Compound & Space group & Functional & Remark & Theoretical bandgap energy [eV] \\
\hline
B2 Rh3 Sm1 & P6/mmm, No. 191 & PBE & 4f levels left out & 0.0 \\
Cs1 Hg2 Li3 S4 & P3m1, No. 156 & G0W0 with spin-orbit coupling & - & 2.1 \\
BaCaO2 & P63/mmc & HSEsol & - & 4.2 \\
Li2 O6 W1 Zr1 & R3, No. 146 & HSE06 & - & 4.7 \\
Cu2PtI4 & P-1 & HSE06+D3 & - & 1.5 \\
B1 Cs3 P2 & C2/c, No. 15 & HSE06 & - & 2.5 \\
RbGaH2 & Pnma & DD-RSH-CAM with spin-orbit coupling & - & 2.7 \\
As1 Te1 Zr1 & P4/nmm, No. 129 & r²SCAN+rVV10 & - & 0.0 \\